When a (100)-oriented surface of LaNiBN in P4/nmm, No. 129 (film thickness 7.5 Å) is calculated with DFT (PBE), the work function is 2.96 eV.
When a (11-20)-oriented surface of hexagonal WN in P-6m2, No. 187 (film thickness 8.5 Å) is calculated with DFT (PBEsol), the work function is 4.57 eV. In the lab, WN (phase not stated) shows a work function of 5 eV (capacitor top electrode material).
When a slab model of the (010) surface of TiPtSi$_{2}$ (titanium platinum silicide) (thickness t ≈ 9 Å (ordered-cell indices)) is calculated with DFT (PBE), the work function is 4.75 eV.
We ran DFT (PBEsol) on a (100)-oriented surface of intermetallic Ca$_{2}$MgPdZn in Imm2, No. 44 (film thickness 8.7 Å) and found that its work function is 3.28 eV.
We ran DFT (PBEsol) on an isolated sheet of TaZrS$_{4}$ (tantalum zirconium sulfide) in P2/m, No. 10 (4 monolayers) and found that its work function is 5.37 eV.
When a neutral Se-on-Sb antisite defect in a sheet of ScSbSeTe$_{2}$ (calculated in a cell of 35 atoms) is calculated with r2SCAN meta-GGA (remark: doubtful), the work function is 5.39 eV.
When a (010)-oriented surface of intermetallic TiWGa$_{6}$ in C2/m, No. 12 (film thickness 9.5 Å) is calculated with DFT (PBE), the work function is 4.37 eV.
When a (100)-oriented surface of intermetallic Ag$_{2}$NiSn in Pmn2$_{1}$, No. 31 (film thickness 9.1 Å) is calculated with DFT (PBEsol), the work function is 4.60 eV.
We ran DFT-LDA on the (11-20) surface of NbVN2 in P-6m2 (8.6 Å film) and found that its work function is 4.25 eV.
When a Sb atom occupying a S lattice site in a sheet of GaS (gallium sulfide) (substituted fraction x = 1/18) is calculated with DFT-LDA (remark: doubtful), the work function is 5.82 eV.
We ran DFT (PBE) on a (010)-oriented surface of Nb$_{2}$AsP in Cm, No. 8 (film thickness 8.5 Å) and found that its work function is 4.45 eV.
We ran DFT (PBEsol) on a (100)-oriented surface of intermetallic OsRuAl$_{4}$ in C2/m, No. 12 (film thickness 16.7 Å) and found that its work function is 3.08 eV.
When a (100)-oriented surface of intermetallic Rh$_{3}$Ni$_{2}$ in C2/m, No. 12 (film thickness 7.5 Å) is calculated with DFT (PBE), the work function is 4.80 eV.
We ran DFT (PBE) on the (010) surface of NbW3Ti2C6 in C2/m (9.2 Å film) and found that its work function is 4.26 eV.
We ran DFT (PBEsol) on the (100) surface of HfVNiSi2 in I-4m2 (7.5 Å film) and found that its work function is 4.35 eV.
When the (11-20) surface of FeMo2 in P-3m1 (10.9 Å film) is calculated with PW91, the work function is 4.31 eV.
We ran vdW-DF-C09 on a (010)-oriented surface of intermetallic AgAl$_{3}$ in R-3m, No. 166 (film thickness 7.2 Å) and found that its work function is 3.97 eV.
When a (001)-oriented surface of Fe$_{2}$GeSi in P2$_{1}$, No. 4 (film thickness 13.8 Å) is calculated with DFT (PBE), the work function is 4.54 eV.
When a (001)-oriented surface of epsilon-FeSi in P2$_{1}$3, No. 198 (film thickness 4.4 Å) is calculated with DFT (PBEsol) (remark: doubtful), the work function is 4.74 eV.
We ran r2SCAN meta-GGA on a slab model of the (0001) surface of In (about 14 Å thick, with silver in place of the outermost indium) and found that its work function is 4.16 eV.
When the (001) surface of PtPdGeSi in P21/m (18.2 Å film) is calculated with r2SCAN meta-GGA, the work function is 4.63 eV.
We ran DFT (PBEsol) on the (0001) surface of Ru2Ir in P-3m1 (6.6 Å film) and found that its work function is 5.23 eV.
When a (100) film of Ti2Mo3 (about 13 Å thick ({211} on the underlying cubic axes), with Nb for the outermost Ti) is calculated with DFT (PBEsol), the work function is 3.74 eV.
We ran r2SCAN meta-GGA on the (100) surface of MgPb in Pmma (13.3 Å film) and found that its work function is 3.77 eV.
We ran DFT (PBE) on a (101)-oriented surface of L10-ordered MnGa (film thickness 8.7 Å) and found that its work function is 4.52 eV.
We ran DFT (PBEsol) on the (11-20) surface of TaWN2 in P-6m2 (7.2 Å film) and found that its work function is 4.58 eV.
When a (100)-oriented surface of θ-Al$_{2}$Cu in I4/mcm, No. 140 (film thickness 9.1 Å) is calculated with DFT (PBE), the work function is 4.11 eV.
We ran r2SCAN+rVV10 on the (100) surface of BaFe2S4 in I4/m (3.6 Å film) (remark: doubtful) and found that its work function is 4.41 eV.
When a (110)-oriented surface of intermetallic WMo in Cmme, No. 67 (film thickness 7.7 Å) is calculated with DFT-LDA, the work function is 4.72 eV.
When a slab model of the (100) surface of intermetallic CoAl$_{6}$ (~9 Å slab cut parallel to {310} of the cubic parent structure, with Ru occupying the outermost Al sites) is calculated with DFT (PBE), the work function is 4.61 eV.
When a (100)-oriented surface of MnSnGe (manganese tin germanide) in P4/nmm, No. 129 (film thickness 10.8 Å) is calculated with DFT (PBE) (remark: not the ground state), the work function is 4.33 eV.
We ran DFT (PBEsol) on a (100)-oriented surface of Ga$_{2}$AlP$_{2}$Sb in I-4m2, No. 119 (film thickness 6.1 Å) (remark: doubtful) and found that its work function is 4.78 eV.